Simulation summary

formula	symmetry	system	theory	remark	Huang–Rhys factor in charge state +2, starting from the geometry of charge state +1
quartz (O2Si)	P3221, #154	oxygen–silicon divacancy (V_{O}–V_{Si}), net spin 0 μB at charge +2 and 1 μB at charge +1, in a metastable form at charge +2	DFT (r2SCAN)	a lower electronic state was found; it has rearranged away from the named sites; one charge is never the lowest (negative U); an unsure charge correction; one vibration describes it poorly; less sure for a partly filled level; one charge would lose its carrier to a band; from an extrapolated curve; such values missed their lab check	63